At the r²SCAN (on a learned potential's structures, which DFT didn't relax again where its forces were small, with any size correction from that potential's own relaxations) level, the strontium aluminum oxide Sr3Al2O6 (space group I4/mmm) shows a migration barrier for O by vacancies in all three directions of 5.88 eV.
According to RPBE, a (103)-oriented surface of cerium nickel nitride Ce2NiN3 (space group Immm) (slab: large) has an adsorption energy of H by RPBE of -0.77 eV, an adsorption energy of S by RPBE of 0.44 eV and an adsorption energy of H less that of S by RPBE of -1.21 eV.
According to r2SCAN, a (111)-oriented surface of lanthanum bismuth copper oxide La3BiCu2O8 (space group Amm2) has a surface energy of 0.9 J/m2.
According to DD-r²SCANH with spin-orbit coupling, the bismuth scandium selenide BiScSe3 (space group P2_1/m) has an excess of the least direct gap over the band gap by DD-r2SCANH of 0.34 eV.
According to r2SCAN, a (112)-oriented surface of terbium palladium germanide Tb2Pd5Ge2 (space group P4/mmm) has a work function of 4.3 eV.
At the r2SCAN level, MnNi15Zn4 intermetallic (space group P4/mmm) shows a net magnetic moment of 0.5 μB/atom.
At the r2SCAN level, CrB-type ScSi shows a density of 3.35 g/cm³, a cohesive energy of 5.22 eV/atom and a states at Fermi level of 0.486 per eV per atom. In experiments on ScSi (Cmcm), the density is 3.36 g/cm³ (CrB type).
At the r²SCAN+U level, the vanadium tungsten molybdenum oxide VW12Mo11O48 (space group Cmmm) shows a bulk modulus of 234 GPa.
At the HSE06 level, CuAu-I ordered In0.5Ga0.5As (space group P-4m2) shows a volume of 26 Å³/atom.
At the LDA level, the zirconium molybdenum silicide ZrMoSi (space group Pnma) shows a net magnetic moment of 0.0 μB/atom.
According to r2SCAN, In8Al16O35(CO) (space group P1) has a formation energy of -2.6 eV/atom.
At the r2SCAN level, the (112) surface of CaCrO4 (space group I41/a) (no spin) shows a surface energy of 0.5 J/m2.
At the HSE06 level, Ag16Cd7NiSi8O32 (space group C2) shows a computed band gap of 1.6 eV.
At the r2SCAN level, Th2(CN2)N2 (space group P-3m1) shows a shear modulus of 25 GPa and a Young's modulus of 71 GPa.
According to r2SCAN, a (210)-oriented surface of vanadium cobalt phosphide VCoP (space group Pnma) (remark: on (210), with the saddle 0.05 eV below the gas) has a barrier to splitting gaseous NH3 in r2SCAN of 0.00 eV.
At the r²SCAN+rVV10 level, a (03-2)-oriented surface of Tl2CN2 (space group P-1) shows a surface energy of 0.2 J/m2.